First-principles data

When TaRhTe4 (space group Pmn21, No. 31) (r2SCAN-optimized geometry with lattice parameters a < b < c) is calculated with PBEsol + Boltzmann transport with a constant mean free path (remark: the same calculation in r2SCAN missed its lab check; without dispersion, so weakly bound layers or chains may lie too far apart; so anisotropic that a polycrystal's value can lie far from the mean), the ordinary R_H at 295 K (H ∥ a, low-field limit, negative if electron-like) is 92.8 ×10⁻¹⁰ m³/C, the ordinary Hall coefficient R_0 at 295 K in a weak field parallel to b (negative for electron-like carriers) is 108 ×10⁻¹⁰ m³/C, the ordinary weak-field Hall coefficient at 295 K with the field along the c axis (negative for electron-like carriers) is -107 ×10⁻¹⁰ m³/C and the direction-averaged ordinary low-field Hall coefficient R_H at 295 K (negative for electrons) is 31.3 ×10⁻¹⁰ m³/C.
When L10 PtCd (at the r2SCAN equilibrium geometry) is calculated with r²SCAN + Boltzmann transport with a constant mean free path (remark: this method missed its lab check; the mean Hall coefficient's sign depends on the scattering that is assumed), the ordinary R_H at 295 K (H ∥ a, low-field limit, negative if electron-like) is -0.531 ×10⁻¹⁰ m³/C, the ordinary weak-field Hall coefficient at 295 K with the field along the c axis (negative for electron-like carriers) is 4.00 ×10⁻¹⁰ m³/C and the direction-averaged ordinary low-field Hall coefficient R_H at 295 K (negative for electrons) is 0.978 ×10⁻¹⁰ m³/C.
We ran HSE06 + Boltzmann transport with a constant mean free path on B2 LaMg (space group Pm-3m, No. 221) (at the r2SCAN equilibrium geometry) (remark: the same calculation in r2SCAN missed its lab check) and found that its ordinary low-field Hall coefficient R_H at 295 K (negative for electrons) is -0.772 ×10⁻¹⁰ m³/C.
When Hg2Cd (space group I4/mmm) (r2SCAN structure) is calculated with PBEsol + Boltzmann transport with a constant mean free path (remark: the same calculation in r2SCAN missed its lab check; the lattice has imaginary phonons at 295 K in one or more functionals; the mean Hall coefficient's sign depends on the scattering that is assumed), the ordinary R_H at 295 K (H ∥ a, low-field limit, negative if electron-like) is 0.442 ×10⁻¹⁰ m³/C, the ordinary weak-field Hall coefficient at 295 K with the field along the c axis (negative for electron-like carriers) is 0.259 ×10⁻¹⁰ m³/C and the direction-averaged ordinary low-field Hall coefficient R_H at 295 K (negative for electrons) is 0.381 ×10⁻¹⁰ m³/C.
We ran LAK + Boltzmann transport with a constant mean free path on CdMo6S8 (space group R-3, No. 148) (at the r2SCAN equilibrium geometry) (remark: the same calculation in r2SCAN missed its lab check) and found that its ordinary R_H at 295 K (H ∥ a, low-field limit, negative if electron-like) is 1.81 ×10⁻¹⁰ m³/C, its ordinary weak-field Hall coefficient at 295 K with the field along the c axis (negative for electron-like carriers) is -4.46 ×10⁻¹⁰ m³/C and its direction-averaged ordinary low-field Hall coefficient R_H at 295 K (negative for electrons) is -0.281 ×10⁻¹⁰ m³/C.
We ran PBEsol + Boltzmann transport with a constant mean free path on SrIn3 (space group P63/mmc, No. 194) (at the r2SCAN equilibrium geometry) (remark: the same calculation in r2SCAN missed its lab check) and found that its ordinary R_H at 295 K (H ∥ a, low-field limit, negative if electron-like) is 1.48 ×10⁻¹⁰ m³/C, its ordinary weak-field Hall coefficient at 295 K with the field along the c axis (negative for electron-like carriers) is 7.80 ×10⁻¹⁰ m³/C and its direction-averaged ordinary low-field Hall coefficient R_H at 295 K (negative for electrons) is 3.59 ×10⁻¹⁰ m³/C.
We ran LAK + Boltzmann transport with a constant mean free path on L10 silver antimony telluride (at the r2SCAN equilibrium geometry) (remark: the same calculation in r2SCAN missed its lab check; without dispersion, so weakly bound layers or chains may lie too far apart; the lattice has imaginary phonons at 295 K in one or more functionals; the mean Hall coefficient's sign depends on the scattering that is assumed; may not be converged) and found that its ordinary R_H at 295 K (H ∥ a, low-field limit, negative if electron-like) is -0.559 ×10⁻¹⁰ m³/C, its ordinary weak-field Hall coefficient at 295 K with the field along the c axis (negative for electron-like carriers) is -0.868 ×10⁻¹⁰ m³/C and its direction-averaged ordinary low-field Hall coefficient R_H at 295 K (negative for electrons) is -0.662 ×10⁻¹⁰ m³/C.
We ran r²SCAN + Boltzmann transport with a constant mean free path on gamma-molybdenum monocarbide (at the r2SCAN equilibrium geometry) (remark: this method missed its lab check) and found that its ordinary R_H at 295 K (H ∥ a, low-field limit, negative if electron-like) is 4.17 ×10⁻¹⁰ m³/C, its ordinary weak-field Hall coefficient at 295 K with the field along the c axis (negative for electron-like carriers) is 5.52 ×10⁻¹⁰ m³/C and its direction-averaged ordinary low-field Hall coefficient R_H at 295 K (negative for electrons) is 4.62 ×10⁻¹⁰ m³/C.
We ran PBEsol + Boltzmann transport with a constant mean free path on Y3NiAl3Ge2 (space group P-62m, No. 189) (at the r2SCAN equilibrium geometry) (remark: the same calculation in r2SCAN missed its lab check; a component's sign depends on the scattering that is assumed) and found that its ordinary R_H at 295 K (H ∥ a, low-field limit, negative if electron-like) is 0.192 ×10⁻¹⁰ m³/C, its ordinary weak-field Hall coefficient at 295 K with the field along the c axis (negative for electron-like carriers) is -0.959 ×10⁻¹⁰ m³/C and its direction-averaged ordinary low-field Hall coefficient R_H at 295 K (negative for electrons) is -0.192 ×10⁻¹⁰ m³/C.
When D024 ZrPt3 (space group P63/mmc, No. 194) (at the r2SCAN equilibrium geometry) is calculated with r²SCAN with spin–orbit coupling + Boltzmann transport with a constant mean free path (remark: the same calculation in r2SCAN missed its lab check; a component's sign depends on the scattering that is assumed; so anisotropic that a polycrystal's value can lie far from the mean), the ordinary R_H at 295 K (H ∥ a, low-field limit, negative if electron-like) is -11.7 ×10⁻¹⁰ m³/C, the ordinary weak-field Hall coefficient at 295 K with the field along the c axis (negative for electron-like carriers) is 40.3 ×10⁻¹⁰ m³/C and the direction-averaged ordinary low-field Hall coefficient R_H at 295 K (negative for electrons) is 5.66 ×10⁻¹⁰ m³/C.
When BaCu2As2 (space group I4/mmm, No. 139) (at the r2SCAN equilibrium geometry) is calculated with LAK + Boltzmann transport with a constant mean free path (remark: the same calculation in r2SCAN missed its lab check), the ordinary R_H at 295 K (H ∥ a, low-field limit, negative if electron-like) is 1.08 ×10⁻¹⁰ m³/C, the ordinary weak-field Hall coefficient at 295 K with the field along the c axis (negative for electron-like carriers) is 1.31 ×10⁻¹⁰ m³/C and the direction-averaged ordinary low-field Hall coefficient R_H at 295 K (negative for electrons) is 1.16 ×10⁻¹⁰ m³/C.
We ran PBEsol + Boltzmann transport with a constant relaxation time on YRu3B2 (space group P6/mmm, No. 191) (at the r2SCAN equilibrium geometry) (remark: the same calculation in r2SCAN missed its lab check on Hall coefficients for a constant mean free path) and found that its ordinary R_H at 295 K (H ∥ a, low-field limit, negative if electron-like) is 1.79 ×10⁻¹⁰ m³/C, its ordinary weak-field Hall coefficient at 295 K with the field along the c axis (negative for electron-like carriers) is 0.704 ×10⁻¹⁰ m³/C and its direction-averaged ordinary low-field Hall coefficient R_H at 295 K (negative for electrons) is 1.43 ×10⁻¹⁰ m³/C.